First-principles data

- amorphous SiO2 surface at a coverage of 4.1 OH per nm², C atom (in C12H34N4Zr; bonded to 2 H, N and C; one of 4 alike) of reacted Zr(NEtMe)4 (turned into C12H34N4Zr (with H2 from the slab, on O)), 0.69 nm⁻² coverage: PBEsol ΔSCF on r2SCAN+rVV10 geometries (remark: not checked against measurements; one small patch, and a learned potential made the glass; the surface is metastable, as it has a lower form; other products may be lower) core-level C 1s binding-energy shift (relative to C bonded to 2 H, N and C in gaseous Zr(NEtMe)4) 0.63 eV
- Ir(111) with a quarter monolayer of O adsorbed at fcc hollows in a (2×2) pattern, C atom (in CH3In; bonded to 3 H and In) of reacted InMe3 (split into CH3In (on Ir) and 2 × CH3 (on Ir)), 0.98 nm⁻² coverage: r2SCAN ΔSCF on r2SCAN+rVV10 geometries (remark: not checked against measurements; other products may be lower) C 1s XPS chemical shift vs. gas-phase In(CH3)3 (C bonded to 3 H and In) after adding the surface's pre-adsorption work function 0.19 eV, initial-state part of the C 1s shift (relative to C bonded to 3 H and In in gaseous InMe3, after adding the adsorbate-free surface's work function) 2.14 eV, final-state (screening) part of the C 1s shift (relative to C bonded to 3 H and In in gaseous InMe3, after adding the adsorbate-free surface's work function) -1.95 eV